Simulation summary

Crystal, Space group, System, Method, Result
Sc2TiN2, "Immm, no. 71", lattice fixed to that of Sc2ZrN2, HISS, density of states within about 0.2 eV of the Fermi level 0.429 states/eV per atom
NaCuC2, P4/mmm, -, rev-vdW-DF2, formation energy 0.31 eV per atom